bulk SiGe (F-43m) in which 3.12% of the germanium sites are occupied by bismuth (impurity density 7.3×10²⁰ cm⁻³), ordered alloy supercell, periodic charge-neutral doping, pristine r2SCAN lattice constants, SOC not included | HSE06 on r2SCAN geometries (remark: not checked against measurements) | Fermi level above the conduction band edge 0.221 eV
crystalline germanium (Fd-3m) with 3.4×10²⁰ cm⁻³ of antimony impurities occupying 0.781% of the lattice sites, regularly spaced neutral dopants, constrained to the pristine r2SCAN cell, no SO coupling, CBM assigned to the L point | HSE06 on r2SCAN geometries (remark: not checked against measurements; the sampled k-points may miss some valleys) | Fermi level above the conduction band edge 0.293 eV
SnO2 (P42/mnm) with Nb on 2.08% of the Sn sites (5.7×10²⁰ cm⁻³), periodic array of neutral dopants, at the undoped r2SCAN lattice, no spin-orbit coupling | DFT-r2SCAN (remark: not checked against measurements; dopant states pin the Fermi level, so the carrier count is an estimate) | Fermi level above the conduction band edge 0.813 eV
heavily Si-doped GaN (P6₃mc) at a doping level of 6.1×10²⁰ cm⁻³ (1.39% of Ga replaced), neutral dopants arranged periodically, fixed undoped r2SCAN cell, without spin-orbit interaction | LAK on r2SCAN geometries (remark: not checked against measurements) | Fermi level above the conduction band edge (undoped host with as many electrons in jellium) 0.931 eV
3C-SiC (F-43m) with As on 0.926% of the Si sites (4.5×10²⁰ cm⁻³), periodic array of neutral dopants, at the undoped r2SCAN lattice, no spin-orbit coupling | DFT-r2SCAN (remark: not checked against measurements) | Fermi level above the conduction band edge 0.301 eV
In2O3 (Ia-3) with Nb on 6.25% of the In sites (1.9×10²¹ cm⁻³), periodic array of neutral dopants, site beside 6 O, at the undoped r2SCAN lattice, site symmetry 2, no spin-orbit coupling | DFT-r2SCAN (remark: not checked against measurements; another form is close in energy, and other methods may prefer it) | Fermi level above the conduction band edge (undoped host with as many electrons in rigid bands) 1.691 eV | density of states at the Fermi level (undoped host with as many electrons in rigid bands) 2.4e+21 per eV per cm³
3C-SiC (F-43m) with Bi on 3.12% of the C sites (1.5×10²¹ cm⁻³), periodic array of neutral dopants, at the undoped r2SCAN lattice, no spin-orbit coupling | HSE06 on r2SCAN geometries (remark: not checked against measurements) | Fermi level above the conduction band edge (undoped host with as many electrons in rigid bands) 0.658 eV | density of states at the Fermi level (undoped host with as many electrons in rigid bands) 3.9e+21 per eV per cm³
4H-SiC (P63mc) with N on 2.78% of the C sites (1.3×10²¹ cm⁻³), periodic array of neutral dopants, site beside 4 Si (hexagonal), at the undoped r2SCAN lattice, site symmetry 3m, no spin-orbit coupling | LAK on r2SCAN geometries (remark: not checked against measurements; another form is close in energy, and other methods may prefer it) | Fermi level above the conduction band edge 0.313 eV
In₂O₃ in the Ia-3 structure with 3.12% substitution of In by Ge (9.5×10²⁰ cm⁻³), periodic supercell, dopant charge state q = 0, site next to 6 O, undoped r2SCAN cell parameters, site point group -3, SOC not included | DFT-r2SCAN (remark: not checked against measurements; another form is close in energy, and other methods may prefer it) | Fermi level above the conduction band edge (undoped host with as many electrons in rigid bands) 1.207 eV | density of states at the Fermi level (undoped host with as many electrons in rigid bands) 1.6e+21 per eV per cm³
In₂O₃ (Ia-3) doped on O sites at an atomic ratio H/(H + O) = 4.17% (1.9×10²¹ cm⁻³), neutral dopants arranged periodically, fixed undoped r2SCAN cell, without spin-orbit interaction | LAK on r2SCAN geometries (remark: not checked against measurements) | Fermi level above the conduction band edge (undoped host with as many electrons in jellium) 1.660 eV
ZnO (P63mc) with Zr on 1.39% of the Zn sites (5.9×10²⁰ cm⁻³), periodic array of neutral dopants, at the undoped r2SCAN lattice, no spin-orbit coupling | LAK on r2SCAN geometries (remark: not checked against measurements) | Fermi level above the conduction band edge (undoped host with as many electrons in jellium) 1.185 eV
2H-MoS₂ (P63/mmc) doped on the S site to Br/(Br + S) = 6.25% (2.3×10²¹ cm⁻³), bulk layered structure, periodically repeated neutral impurities, r2SCAN+rVV10 lattice of the pure host, spin-orbit coupling not included | HSE06 on r2SCAN+rVV10 geometries (remark: not checked against measurements) | Fermi level above the conduction band edge (undoped host with as many electrons in jellium) 0.184 eV
4H-SiC (P63mc) with Sb on 1.56% of the C sites (7.6×10²⁰ cm⁻³), periodic array of neutral dopants, site beside 4 Si (hexagonal), at the undoped r2SCAN lattice, site symmetry 3m, no spin-orbit coupling | TASK on r2SCAN geometries (remark: not checked against measurements; another form is close in energy, and other methods may prefer it) | Fermi level above the conduction band edge (undoped host with as many electrons in jellium) 0.337 eV
InGaZnO4 (R3m) with Sn on 11.1% of the In sites (1.4×10²¹ cm⁻³), crystal with Ga and Zn in separate layers, periodic array of neutral dopants, at the undoped r2SCAN lattice, no spin-orbit coupling | TASK on r2SCAN geometries (remark: not checked against measurements) | Fermi level above the conduction band edge 1.240 eV
heavily Al-doped ZnO (P6₃mc) at a doping level of 5.9×10²⁰ cm⁻³ (1.39% of Zn replaced), neutral dopants arranged periodically, fixed undoped r2SCAN cell, without spin-orbit interaction | LAK on r2SCAN geometries (remark: not checked against measurements) | Fermi level above the conduction band edge (undoped host with as many electrons in jellium) 0.836 eV
SiGe (F-43m) with a substitutional bismuth concentration of 1.5×10²¹ cm⁻³ (6.25% of the germanium sublattice), ordered alloy supercell, periodic charge-neutral doping, pristine r2SCAN lattice constants, SOC not included | HSE06 on r2SCAN geometries (remark: not checked against measurements; the Fermi level is uncertain; the sampled k-points may miss some valleys) | Fermi level above the conduction band edge 0.384 eV
InGaZnO₄ in the R3m structure with 25% Sc occupancy of the Zn positions (dopant density 3.1×10²¹ cm⁻³), crystal with separate Ga and Zn layers, neutral dopants in a periodic supercell, undoped r2SCAN lattice parameters, without SOC | HSE06 on r2SCAN geometries (remark: not checked against measurements) | Fermi level above the conduction band edge (undoped host with as many electrons in rigid bands) 2.006 eV | density of states at the Fermi level (undoped host with as many electrons in rigid bands) 3.2e+21 per eV per cm³
P63mc ZnO containing 2.6×10²¹ cm⁻³ of In_Zn substitutional defects (6.25% of Zn sites), neutral dopants arranged periodically, fixed undoped r2SCAN cell, without spin-orbit interaction | DFT-r2SCAN (remark: not checked against measurements) | Fermi level above the conduction band edge (undoped host with as many electrons in rigid bands) 1.769 eV | density of states at the Fermi level (undoped host with as many electrons in rigid bands) 3.3e+21 per eV per cm³
InGaZnO₄ in the R3m structure with 25% Si occupancy of the Zn positions (dopant density 3.1×10²¹ cm⁻³), crystal with separate Ga and Zn layers, neutral dopants in a periodic supercell, undoped r2SCAN lattice parameters, without SOC | DFT-r2SCAN (remark: not checked against measurements; the Fermi level is uncertain) | Fermi level above the conduction band edge 2.554 eV
crystalline silicon (Fd-3m) with 3.9×10²⁰ cm⁻³ of bismuth impurities occupying 0.781% of the lattice sites, neutral dopants arranged periodically, fixed undoped r2SCAN cell, without spin-orbit interaction | TASK on r2SCAN geometries (remark: not checked against measurements) | Fermi level above the conduction band edge (undoped host with as many electrons in rigid bands) 0.168 eV | density of states at the Fermi level (undoped host with as many electrons in rigid bands) 4e+21 per eV per cm³
3C-SiC:As (F-43m, [As] = 1.5×10²¹ cm⁻³, 3.12% of C sites), neutral dopants arranged periodically, fixed undoped r2SCAN cell, without spin-orbit interaction | TASK on r2SCAN geometries (remark: not checked against measurements; the Fermi level is uncertain) | Fermi level above the conduction band edge 0.603 eV
P63mc ZnO containing 1.2×10²¹ cm⁻³ of Si_Zn substitutional defects (2.78% of Zn sites), neutral dopants arranged periodically, fixed undoped r2SCAN cell, without spin-orbit interaction | LAK on r2SCAN geometries (remark: not checked against measurements) | Fermi level above the conduction band edge (undoped host with as many electrons in rigid bands) 1.645 eV | density of states at the Fermi level (undoped host with as many electrons in rigid bands) 3.1e+21 per eV per cm³
bulk GaAs (F-43m) in which 3.7% of the arsenic sites are occupied by tellurium (impurity density 8.1×10²⁰ cm⁻³), neutral dopants arranged periodically, fixed undoped r2SCAN cell, without spin-orbit interaction | DFT-r2SCAN (remark: not checked against measurements) | Fermi level above the conduction band edge (undoped host with as many electrons in rigid bands) 0.783 eV | density of states at the Fermi level (undoped host with as many electrons in rigid bands) 3.8e+21 per eV per cm³
bulk SiGe (F-43m) in which 1.56% of the germanium sites are occupied by antimony (impurity density 3.7×10²⁰ cm⁻³), ordered alloy supercell, periodic charge-neutral doping, pristine r2SCAN lattice constants, SOC not included | LAK on r2SCAN geometries (remark: not checked against measurements) | Fermi level above the conduction band edge (undoped host with as many electrons in rigid bands) 0.145 eV | density of states at the Fermi level (undoped host with as many electrons in rigid bands) 3.9e+21 per eV per cm³